With r²SCAN, we obtain for a free-standing 0.95 nm diameter [010] nanowire of TiSi2 [Fddd] (with a the shortest axis and c the longest, 42 atoms per repeat, as Ti14Si28, 300 K, current along the wire, by projection on atomic spheres) (remark: partly reconstructed from the ideal cut) a fraction of the ballistic conductance carried by undercoordinated atoms of 81.0 %. With optB88-vdW//rev-vdW-DF2, we obtain for the reaction Co(CH3)Cl* + H* → CoCl* + CH4* on Al/Co-terminated CoAl(110) (remark: this method puts whole depositions too far uphill; the program warned about an electronic state) a ΔE_r (each adsorbed species calculated separately) of -0.20 eV. Calculations on the bond scission of adsorbed CH3C(C)CH3 that gives CH3C(C)CH2* and H* on molybdenum (110) with harmonic transition-state theory on optB88-vdW//rev-vdW-DF2 (remark: the same calculation in rev-vdW-DF2 missed its lab check on barriers) yield a log10 of the forward rate coefficient in s⁻¹ at 200 °C of 8.3, a log10 of the forward rate coefficient in s⁻¹ at 300 °C of 9.0, a log10 of the forward rate coefficient in s⁻¹ at 400 °C of 9.6 and a log10 of the site-normalized backward rate constant in s⁻¹ at unit coverages, 300 °C of 3.7. Calculations on a single rhodium adatom on rhodium (111) with germanium on a quarter of the top-layer lattice sites with transition-state theory on PBEsol (remark: not checked against measurements; the added element's arrangement is assumed) yield a hopping rate per path in the easiest direction at 25 °C of 56 s⁻¹, a hopping rate per path in the easiest direction at 100 °C of 8100 s⁻¹, a hopping rate per path in the easiest direction at 250 °C of 2.4e+06 s⁻¹ and a hopping rate per path in the easiest direction at 400 °C of 5.5e+07 s⁻¹. Calculations on Ti(NH2)F3 adsorbed on TiN(100) exposing both N and Ti atoms with rev-vdW-DF2 yield a shortest interfacial Ti–N bond, adsorbate Ti to surface N of 1.89 Å, a nearest-neighbour distance from adsorbate Ti to surface Ti of 2.91 Å, a shortest interfacial F–Ti bond, adsorbate F to surface Ti of 2.14 Å, a shortest interfacial N–Ti bond, adsorbate N to surface Ti of 2.21 Å, a length of the Ti–F bond in the adsorbed state of 1.95 Å and a length of the Ti–N bond in the adsorbed state of 2.06 Å. Calculations on the reaction [Ge(OH)5]⁻ + HF ⇌ [GeF(OH)4]⁻ + H2O in aqueous solution with ωB97M-V/C-PCM//B3LYP-D4 with no outer waters (remark: not checked against measurements, and ωB97M-V/SMD's mean absolute error on binding constants is 8.1 log units) yield a base-10 logarithm of the equilibrium constant at 25 °C of 10.7. With transition-state theory on r2SCAN+rVV10 (no better than guessing on published processes), we obtain for the initial uptake of tetrakis(dimethylamido)hafnium after the inhibitor trimethoxy(phenyl)silane (100 Pa; a layer with a one-molecule gap in each cell wherever it stays) on bare W(110) vs. a-HfO2 (6.7 OH/nm²) (precursor at 10 Pa) (remark: this method missed its lab check on sticking probabilities; first steps on ideal surfaces, not a film's selectivity; one patch of a glass that a learned potential made; the limits are for a further step that takes 1 s or no time; this approach missed its lab check on selectivity; uptake on HfO2 is rough; uptake on W(110) may be too high) a lower bound on log10 of the ratio of uptake rates, W(110) to HfO2, at 150 °C of 7.2, a lower bound on log10 of the ratio of uptake rates, W(110) to HfO2, at 250 °C of 8.0, an upper bound for the uptake rate on W(110) relative to that on HfO2, as log10, at 150 °C of 9.8 and an upper bound for the uptake rate on W(110) relative to that on HfO2, as log10, at 250 °C of 9.6. With PBEsol on r2SCAN geometries, we obtain for selenium on a carbon site at a coherent twin boundary (CTB) on (111) in carbon [Fd-3m] (charge 0) (remark: not checked against measurements; a lower structure may be missing) a segregation energy at the site closest to the fault plane (negative = bound) of -0.346 eV. With r²SCAN, we obtain for an O atom (neighbours Ga at 1.84 Å (which has 3 O), Ga at 1.92 Å (5 O), In at 2.21 Å (6 O); 2.84 Å from the defect) at an O vacancy (charge +1; the missing O was bonded to 1 Ga and 2 Zn; nearest metals Ga at 1.8 Å, Zn at 2.0 Å, Zn at 2.4 Å, Zn at 3.5 Å and Zn at 3.7 Å) in In-Ga-Zn oxide (amorphous, 1:1:2 metal atomic ratio) (remark: not checked against measurements; a learned potential made the glass; this form is never the stable one in HSE06) an isotropic component of the ¹⁷O hyperfine tensor of -66.0 MHz, an oxygen-17 principal hyperfine parameter A of smallest magnitude of -53.1 MHz, a principal value of A(¹⁷O) with the second-largest magnitude of -53.7 MHz and a ¹⁷O hyperfine coupling A_zz (largest-magnitude principal value) of -91.3 MHz. Calculations on SiO* + * → O* + Si* on Al-terminated θ-CuAl2(001), with * a surface site with optB88-vdW//rev-vdW-DF2 (remark: not checked against measurements) yield a ΔE_r (each adsorbed species calculated separately) of -1.24 eV. With HSE06 on r2SCAN geometries, we obtain for an O atom (bonded to 2 Ga and 1 Zn at 1.81 to 1.98 Å) in amorphous InGaZnO4 with a low mass density of 4.75 g cm⁻³ (defect-free, quenched sample 3) (remark: such values missed their lab check; a learned potential made the glass) an oxygen-17 quadrupolar coupling C_Q of 5.77 MHz. With PBE0-D4//rev-vdW-DF2, we obtain for the sublimation 1/2 Ru2(C5H4Me)2(CO)4(s) → RuC8H7O2(g) (molecular crystal, space group P21/c, 2 formula units per primitive cell) (remark: the same calculation in rev-vdW-DF2 missed its lab check on differences between like compounds) a sublimation energy at 0 K without ZPE of 174.7 kJ mol⁻¹ and an enthalpy of sublimation at 298 K, estimated as the static sublimation energy minus 2RT of 169.8 kJ mol⁻¹. With LAK on r2SCAN geometries, we obtain for an In atom (neighbours O at 2.07, 2.10, 2.12, 2.21 and 2.27 Å; nearest metal Zn at 2.98 Å; 4.36 Å from the defect) at interstitial H (charge 0; as H on metal; nearest metals Zn at 1.7 Å, Zn at 1.8 Å, Zn at 2.9 Å, Zn at 3.2 Å and Zn at 3.2 Å) in amorphous In-Zn mixed oxide with a molar In-to-Zn ratio of 1:5 (remark: a learned potential made the glass; this form is never the stable one in HSE06) a s-orbital spin population in the atom's PAW sphere of -0.001 electrons, a n_p↑ − n_p↓ within the atomic PAW sphere of 0.000 electrons and an on-site d spin population (PAW sphere) of 0.001 electrons. Calculations on a pair made of Cl on the O site and interstitial H (Cl_O–H_i) in monoclinic zirconia (charge +2, at a 3-fold site of O, C1 symmetry, local vibrational mode: the highest of 2, mainly a stretch of O-H) with r²SCAN yield a wave number within the harmonic approximation of 3565 1/cm, a harmonic frequency with the defect's H replaced by D of 2592 1/cm and a harmonic vibrational frequency with ¹⁸O substituted for ¹⁶O at an O site 0.97 Å from the defect H atom of 3554 1/cm. Calculations on an O vacancy (charge +1; the missing O was bonded to 3 Ga; nearest metals Ga at 1.6 Å, Ga at 1.9 Å, Ga at 2.1 Å, Zn at 3.2 Å and Ga at 3.2 Å) in amorphous Ga-Zn mixed oxide with a molar Ga-to-Zn ratio of 2:1 with HSE06 on r2SCAN geometries (remark: not checked against measurements; a learned potential made the glass; this form is never the stable one in HSE06) yield an In, Ga and H hyperfine-induced ESR width (SD of the full spectrum about its centre) of 79.4 mT, an overall ESR hyperfine broadening from In, Ga and H nuclei (standard deviation σ, single dominant nucleus excluded) of 54.4 mT and a spin PR (fraction of the ~170-atom supercell) of 0.041. Calculations on the gas-phase dissociative electron attachment e⁻ + tBuI → CH3CICH3 + CH3⁻ (parent molecule: tert-butyl iodide) with ωB97M-V//ωB97X-D3(BJ) (remark: not checked against measurements) yield a reaction threshold energy from thermochemistry at 0 K of 3.66 eV. With HSE, we obtain for a pair made of Si on the Hf site and interstitial H (Si_Hf–H_i) in monoclinic hafnium oxide [P21/c] (charge 0, spin 1/2, about C1 symmetry, nucleus: Si with 3 O at 1.64 to 1.67 Å, part of the defect and with the most spin) (remark: this charge is never the stable one; the isotropic part lacks core polarization) a smallest-magnitude principal value of the ²⁹Si hyperfine tensor of -1047 MHz, an intermediate-magnitude principal value of the ²⁹Si hyperfine tensor of -1049 MHz and a ²⁹Si principal hyperfine coupling constant of largest magnitude of -1216 MHz. Calculations on an O atom (bonded to 2 In and 1 Ga; 3.03 Å from the defect) at interstitial H (charge -1; as H on metal; nearest metals Zn at 1.7 Å, In at 2.0 Å, Ga at 2.5 Å, Zn at 3.0 Å and In at 3.1 Å) in In-Ga-Zn oxide (amorphous, 4:2:3 metal atomic ratio) with r²SCAN (remark: such values missed their lab check; a learned potential made the glass; usually not the lowest form at this charge; includes a lasting rearrangement of the glass) yield an oxygen-17 quadrupolar coupling C_Q of 4.67 MHz and an asymmetry parameter η of the electric field gradient tensor of 0.70. With r²SCAN, we obtain for the N dopant at the O site of amorphous In-Zn-O with cation ratio In:Zn = 5:1 (at an O site originally bonded to In at 2.06 Å, In at 2.13 Å, In at 2.24 Å, Fermi level at the conduction band minimum, against ½N2 and ½O2) (remark: a learned potential made the glass; not checked against measurements, and a related check on crystals missed; one site in one model; includes a lasting rearrangement of the glass) a charged-state formation energy (q = +1) of 4.11 eV. Calculations on aqueous-phase [Ti(H3SiO4)2(H2O)4]2+ (octahedral, singlet, ligand bound by 2 O, protonated at O ×6; ligand, in any protonation state: silicate) with ωB97M-V/SMD//B3LYP-D4 with no outer waters yield a lowest Wiberg bond order from Ti to the ligand's O of 1.08, a highest Wiberg bond order from Ti to the ligand's O of 1.09, a smallest Ti–O(water) Wiberg bond index (WBI) of 0.35 and a highest Wiberg bond index (WBI) between Ti and a coordinated water molecule of 0.44. Calculations on an O vacancy holding one H in amorphous Ga-Zn oxide (Ga:Zn = 5:1) (mean over sites) with HSE06 + transition-state theory with r2SCAN prefactors (remark: a learned potential made the glass; not checked against measurements) yield a log10 k_hop(100 °C) in s⁻¹, minimum-E_a H migration between metal cations, defect charge +1 of -6.9, a log10 k_hop(250 °C) in s⁻¹, minimum-E_a H migration between metal cations, defect charge +1 of -1.2 and a log10 k_hop(400 °C) in s⁻¹, minimum-E_a H migration between metal cations, defect charge +1 of 2.0. Calculations on H2S adsorbed on bare β-Ga2O3(010) (coverage 0.73 per nm², reacted: split into SH (on Ga) and H (on O), 1 S-H bond opened) with ωB97M-V//r2SCAN+rVV10 (remark: not checked against measurements; the surface is metastable, as it has a lower form; other products may be lower) yield a reactive adsorption energy from the gas (negative if exothermic) of -2.72 eV. Calculations on an Al atom (bonded to 4 O at 1.74 to 1.83 Å; 3.4 Å from the defect's centre; 1.9 Å into the amorphous Al2O3 from the interface at the N face (000-1) of Al0.25Ga0.75N) at an O vacancy (charge +2; 2.9 Å into the amorphous Al2O3 from the interface at the N face (000-1) of Al0.25Ga0.75N) in a stack of (0001) Al0.25Ga0.75N capped with Al2O3 with HSE (remark: one small model of the interface; the glass has partly ordered; includes a wider rearrangement of the stack; atoms move off their sites) yield an IAO partial charge on Al in the ground state of 1.36 e. Calculations on an In atom (neighbours O at 2.07, 2.13, 2.26 and 2.29 Å; nearest metal Zn at 2.93 Å; 1.61 Å from the defect) with the most spin in its sphere at an O vacancy (charge +1; the missing O was bonded to 3 In and 1 Ga; nearest metals In at 1.6 Å, Ga at 2.0 Å, In at 2.5 Å, In at 2.7 Å and Zn at 3.3 Å) in In-Ga-Zn oxide (amorphous, 3:2:1 metal atomic ratio) with HSE06 on r2SCAN geometries (remark: not checked against measurements; a learned potential made the glass; it may ionize in a larger cell; this method's Ga and In couplings were 30 to 70% too small in two measured radicals; the isotropic part lacks core polarization; this form is never the stable one in HSE06) yield a ¹¹⁵In isotropic hyperfine coupling constant of 3323 MHz, a smallest-magnitude principal value of the ¹¹⁵In hyperfine tensor of 3295 MHz, a ¹¹⁵In HFCC (intermediate-magnitude principal component) of 3297 MHz and a ¹¹⁵In A-tensor principal value (largest by absolute value) of 3379 MHz. With a collision-limit estimate on PBE0-D3(BJ), we obtain for the gas-phase reaction WO2(OMe)2 → WO2(OMe) + OMe (remark: not checked against measurements) a log10 of an upper bound on the high-pressure rate constant in s⁻¹ at 200 °C of -27.9, a log10 of an upper bound on the high-pressure rate constant in s⁻¹ at 300 °C of -19.7 and a log10 of an upper bound on the high-pressure rate constant in s⁻¹ at 400 °C of -13.9. With HSE, we obtain for a Si dangling bond (backed by one Ge, one O and one Si) with added S near the interface of HfO2/SiO2 on Si0.75Ge0.25(001) strained to Si (0.6 Å into the Si0.75Ge0.25 from interface 1, the upper (001) face of Si0.75Ge0.25 against SiO2) (remark: one site in one model; a lower structure may be missing; the passivant also bonds to other atoms; the defect moves or rebonds away from this site; this method missed its lab check) an E(+1/-1) − E_V, with E_V of Si0.75Ge0.25 of 0.32 eV. With CCSD(T)//ωB97X-D3(BJ), we obtain for the vapor-phase elimination of atomic F from GeFBr to give GeBr (remark: not checked against measurements) a 0 K bond dissociation energy of 5.38 eV. With transition-state theory on rev-vdW-DF2//r2SCAN+rVV10 (no better than guessing on published processes), we obtain for the initial uptake of pentakis(dimethylamido)tantalum after the inhibitor (dimethylamino)trimethylsilane (100 Pa; a layer with a one-molecule gap in each cell wherever it stays, which leaves SiOCH with none) on bare Cu(111) versus methylated amorphous SiO2 (a model of SiOCH), with 2.8 Si-CH3 and 1.4 OH per nm² (precursor at 10 Pa) (remark: this method missed its lab check on sticking probabilities; first steps on ideal surfaces, not a film's selectivity; one patch of a glass that a learned potential made; the slab may have a lower form; this approach missed its lab check on selectivity; uptake on Cu(111) may be too high) a log10[uptake rate on Cu(111) / uptake rate on SiOCH] at 150 °C of -0.9, a log10[uptake rate on Cu(111) / uptake rate on SiOCH] at 250 °C of -1.8 and a log10[uptake rate on Cu(111) / uptake rate on SiOCH] at 350 °C of -2.2. With transition-state theory on rev-vdW-DF2//r2SCAN+rVV10 (no better than guessing on published processes), we obtain for the initial uptake of bis(2,4-dimethylpentadienyl)ruthenium after the inhibitor acetic acid (100 Pa; a full layer wherever it stays) on pristine Ru(0001) against a methylated amorphous SiO2 model of SiOCH bearing 2.8 Si-CH3 and 1.4 OH groups per nm² (precursor at 10 Pa) (remark: this method missed its lab check on sticking probabilities; first steps on ideal surfaces, not a film's selectivity; one patch of a glass that a learned potential made; the slab may have a lower form; this approach missed its lab check on selectivity; uptake on Ru(0001) is rough; uptake on SiOCH is rough) a log10[uptake rate on Ru(0001) / uptake rate on SiOCH] at 150 °C of -24.9, a log10[uptake rate on Ru(0001) / uptake rate on SiOCH] at 250 °C of -20.6 and a log10[uptake rate on Ru(0001) / uptake rate on SiOCH] at 350 °C of -17.6. With ωB97M-V//ωB97X-D3(BJ), we obtain for the gas-phase ion-pair formation e⁻ + Pt(CO)2(OH2) → Pt(CO)(OH2)⁻ + CO⁺ + e⁻ (remark: not checked against measurements; unsure, as CCSD(T) disagrees) a reaction threshold energy from thermochemistry at 0 K of 14.68 eV. With transition-state theory on r2SCAN+rVV10, we obtain for the reaction O-H* + Ru(tmm)(CO)3 → O-Ru(CO)3(tmm·H)* (Ru(tmm)(CO)3 = tricarbonyl(trimethylenemethane)ruthenium) at a full inhibitor layer of acetylacetone (enol) (bound by Hacac + OH* → C5H7O2* + H2O; 2.8 per nm²), less one molecule per cell, on OH-terminated wz-CoO(0001), 5.7 bridge-bonded OH per nm², a model for cobalt's native oxide (1.40 nm² cell, gas at 10 Pa) (remark: not checked against measurements; from a constrained structure, not a true saddle; the true top may be higher; with estimated vibrations) a log10 of the frequency factor for reaction of the adsorbed molecule in s⁻¹ at 250 °C of 12.9 and a log10 of the rate constant from the adsorbed state in s⁻¹ at 250 °C of -2.7. With r2SCAN on r2SCAN+rVV10 geometries, we obtain for a surface O atom (bonded to Si, and to C of the adsorbate; 0.4 Å below the adsorbate-free surface's top heavy atom) beside reacted CF2 (inserted into a surface Si-O bond) on OH-terminated amorphous SiO2 (4.1 OH nm⁻²) (coverage 0.69 per nm²) (remark: one small patch, and a learned potential made the glass; the surface is metastable, as it has a lower form; other products may be lower) an atoms-in-molecules (AIM) charge on O in the ground state of -1.38 e and a Bader charge of O with the core hole (hole charge included) of -0.77 e.